Calculated properties

Within PBEsol ΔSCF on HSE06 geometries, an added O atom (bonded to 3 Hf at 2.13 to 2.23 Å; 2.8 Å into the amorphous HfO2 from the interface) at interstitial O (charge 0; 2.8 Å into the amorphous HfO2 from the interface) in a stack of a-HfO2/a-In3GaZn2O8 stack (remark: atoms' shifts narrowly missed their lab check; one small model of the interface; includes a wider rearrangement of the stack; atoms move off their sites) is found to have an O 1s chemical shift from the average binding energy in the bulk-like region of the amorphous HfO2 in the absence of the defect of -0.15 eV, an O 1s initial-state shift with respect to the average binding energy in the interior of the amorphous HfO2 without the defect of 0.05 eV and a final-state contribution to the O 1s core-level shift relative to the mean line inside defect-free amorphous HfO2 of -0.20 eV.